First-principles data

Crystal & Case & Theory & Remark & Thermodynamic transition level ε(+4/+2) relative to the valence band maximum of amorphous InGaZnO₄ [eV] & Thermodynamic transition level ε(+4/0) relative to the valence band maximum of amorphous InGaZnO₄ [eV] \\
\hline
O vacancy with 2 added H near the a-SiO₂/a-InGaZnO₄ interface (model 2) & 2.3 Å into the a-InGaZnO₄ from interface 1 & HSE06 & one site in one model; one charge is only metastable; the glass itself may hold the carrier; the passivant doesn't stay bonded at the defect; the defect moves or rebonds away from this site; an unsure charge correction; its depth differs with its charge; this method missed its lab check & 3.40 & 3.08 \\